* (101) surface of α-cristobalite SiO2 with a single-silanol density of 4.9 nm⁻², C atom (in C4H11NSi; bonded to 3 H and C; one of 2 alike) of the adsorbed product of the step O-SiH2(NEt2)* + H → O-SiH(NEt2)* + H2 (earlier: SiH2(NEt2)2 binds at O-H and loses NEt2 as HNEt2), surface coverage 0.61 nm⁻²: PBEsol ΔSCF on r2SCAN+rVV10 geometries (remark: its lab check passed, but had no case like this; the product may have lower forms) C 1s BE (vs. E_vac of the adsorbate-free surface, one-point calibration to experiment) 290.32 eV
* gas-phase reaction Ge(OMe)4 + HF → GeF(OMe)3 + MeOH: transition-state theory on ωB97M(2)//PBE0-D3(BJ) (remark: not checked against measurements; the barrier from the reactants' complex may be much higher) log10 of the reaction frequency per molecule (s⁻¹) in 100 Pa of co-reactant at 200 °C -0.5, log10 of the reaction frequency per molecule (s⁻¹) in 100 Pa of co-reactant at 300 °C 0.0, log10 of the reaction frequency per molecule (s⁻¹) in 100 Pa of co-reactant at 400 °C 0.4
* InGaZnO4 (amorphous, quench rate = 270 K/ps), O atom (bonded to 1 Ga and 3 Zn; to 1 Ga and 2 Zn without the defect; 3.68 Å from the defect) at an O vacancy holding two H (charge +2; as one H on metal and a hydroxyl; the missing O was bonded to 1 In, 1 Ga and 2 Zn; nearest metals Ga at 1.8 Å, Zn at 2.1 Å, In at 2.3 Å, Zn at 2.5 Å and Zn at 3.3 Å): r2SCAN (remark: such values missed their lab check; a learned potential made the glass) electric quadrupole coupling constant C_Q of the O-17 nucleus -3.93 MHz, EFG tensor asymmetry 0.49
* cyclo-[C(C(C)(CH2))CCHC(CH2)CHCH] on Ru(10-15): rev-vdW-DF2 nearest-neighbour C_ads–Ru_surf distance 1.98 angstrom, longest C–C bond in the adsorbed species 1.50 angstrom
* alpha-TeO2, Si on the Te site: r2SCAN shortest Si–O separation, defect charge 0 1.61 angstrom, Si off-site displacement, q = 0 0.55 angstrom, shortest Si–O separation, defect charge -2 1.55 angstrom, Si off-site displacement, q = -2 0.51 angstrom
* amorphous HfO2 surface bearing 6.7 OH groups per nm², reaction O-[C3H9Si]* + Hf(MeCp)2Me(OMe) → O-Hf(MeCp)2(OMe)* + [C3H9Si]Me (Hf(MeCp)2Me(OMe) = methoxo(methyl)bis(methylcyclopentadienyl)hafnium) at a full inhibitor layer of (dimethylamino)trimethylsilane (bound by SiMe3(NMe2) + H* → SiC3H9* + C2H7N; 2.5 per nm²), less one molecule per cell,, slab cell with a surface area of 1.19 nm²: optB88-vdW//r2SCAN+rVV10 (remark: not checked against measurements; one patch of a glass that a learned potential made) ΔE_rxn (separated reactants → adsorbed products) -1.85 eV, ΔE, separated reactants → separated products -1.07 eV
* adsorbate-free Si(001)-(2×1), reaction SiH2Cl2(g) → SiHCl2* + H* (dissociative adsorption) at facing atoms of two dimer rows (bare Si and bare Si), lateral cell area of 2.36 nm²: rev-vdW-DF2//r2SCAN+rVV10 (remark: not checked against measurements) adsorption energy before reaction (negative if bound) -0.36 eV
* GaAl7N8 (Cm), Mg on Al's site, an ordered alloy, on the 2a site with 4 N neighbours at a mean 1.90 Å: DD-RSH-CAM (remark: a further charge may be stable; this method missed its lab check) upper limit of the stable charge-state range 0.00 e, lowest stable charge state -1 e
* beta-Si3N4, Mn on the Si site, defects with charge -2 and 5 unpaired electrons, no phonon scattering by free carriers, mean over crystal directions: PBEsol (partly with r2SCAN force constants) + T-matrix and Boltzmann transport (remark: the same calculation in r2SCAN missed its lab check on dopants that give free carriers; the defect's scattering is probably a little low; leaves out scattering by the defect's spin or reorientation; may not be converged in the phonon mesh; this method makes the pure crystal's conductivity far too high; a defect's relative effect may be much too large) number density of defects degrading the 300 K lattice thermal conductivity by 10% 3.2e+18 per cm³, number density of defects degrading the 300 K lattice thermal conductivity by 50% 4.8e+19 per cm³
* *MoO2Br → *MoOBr + *O over Mo(321): RPBE//rev-vdW-DF2 (remark: this method puts whole depositions too far uphill) ΔE_rxn (species adsorbed separately) -0.53 eV
* amorphous Ta2O5 with 4.7 OH per nm², reaction MoCl5 → MoCl4* + Cl* at a full inhibitor layer of acetylacetone (enol) (bound by Hacac + OH* → C5H7O2* + H2O; 3.1 per nm²), less one molecule per cell,, 1.27 nm² cell, gas at 10 Pa: transition-state theory on HSE06-D3(BJ)//r2SCAN+rVV10 (remark: not checked against measurements; from a constrained structure, not a true saddle; one patch of a glass that a learned potential made; the reference layer relaxed to a lower form; the slab has a lower form; with estimated vibrations) decadic logarithm of the rate coefficient in s⁻¹ for reaction out of the adsorbed state at 400 °C 10.0
* a free-standing (010) film of 6 cation layers cut from monoclinic (P21/c) ZrO2, with 1 × (O added as a peroxide) on each face per 27 Å² cell: r2SCAN+rVV10 (remark: not checked against measurements; the k-mesh can miss a band edge) two-surface average ionization energy (IE) 7.92 eV, mean electron affinity of the two faces 4.12 eV, computed band-gap energy (counting any surface states) 3.80 eV